First-principles data

orthorhombic La<sub>3</sub>AlO<sub>6</sub> [Cmc2<sub>1</sub>]
functional: hybrid DFT (HSE06)
calculated direct band gap: 5.89 eV
calculated band gap including spin-orbit coupling: 5.84 eV
crystal density: 5.79 g cm⁻³
ΔE vs. competing phases: 20 meV atom⁻¹

Y2CoNi5 [R3m], (10-11) surface
functional: DFT (r2SCAN)
surface energy σ: 1.78 J/m²

triclinic Cs<sub>3</sub>CaCu<sub>4</sub>(SO<sub>4</sub>)<sub>8</sub> [P1]
functional: r2SCAN+U
rigidity modulus: 16 GPa
E: 40 GPa

cubic Sr<sub>2</sub>CuFeO<sub>6</sub> [Fm-3m]
functional: hybrid DFT (HSE06)
calculated direct band gap: 0.84 eV

triclinic Ca<sub>4</sub>TiN<sub>4</sub> [P-1]
functional: r2SCANh
heat of formation: -1.35 eV/atom

hexagonal HoCuGe [P6<sub>3</sub>mc]
functional: DFT (r2SCAN)
remark: 4f moments left out
net magnetization: 0.00 μB per atom

cubic VOs [Pm-3m]
functional: DFT (r2SCAN)
crystal density: 14.69 g cm⁻³
ΔE vs. competing phases: 13 meV atom⁻¹
energy of cohesion: 6.72 eV/atom
total density of states (TDOS) at E<sub>F</sub>: 0.76 per eV per atom

Ruddlesden-Popper Sr<sub>3</sub>Cr<sub>2</sub>O<sub>7</sub>
functional: r2SCAN+U
incompressibility: 150 GPa

tetragonal ordered ZnSe<sub>0.5</sub>S<sub>0.5</sub> [P-4m2], (100) surface plane
functional: DFT (r2SCAN)
surface energy σ: 0.47 J/m²

Li2CdGeS4 [Pmn21]
functional: r2SCAN+rVV10
weighted surface energy γ̄ (Wulff shape): 0.495 J/m²
formation energy at a particle size of 5 nm: -0.904 eV/atom

orthorhombic Cu<sub>4</sub>S<sub>3</sub>I [Pmn2<sub>1</sub>]
functional: r2SCAN+rVV10
incompressibility: 78 GPa

tetragonal PrZnGeO [P4/nmm]
functional: DFT (r2SCAN)
heat of formation: -1.64 eV/atom

Ti3SiO [Cmcm], (130) surface
functional: DFT (r2SCAN)
WF: 3.89 eV

orthorhombic GdCoGa<sub>2</sub> [Cmmm], (131) surface plane
functional: DFT (r2SCAN)
E<sub>ads</sub>(F) from r2SCAN: -1.972 eV

KNaSmTaO5 [P4/nmm]
functional: DFT (r2SCAN)
free energy of adsorption ΔG<sub>ads</sub> of OH: 1.10 eV
OER overpotential: 1.25 V
free energy change from *OH to *O: 2.48 eV
absolute deviation of ΔG_O − ΔG_OH from 1.6 eV: 0.88 eV

cubic V<sub>2</sub>SiO<sub>7</sub> [Pa-3]
functional: DFT (r2SCAN)
net magnetization: 0.00 μB per atom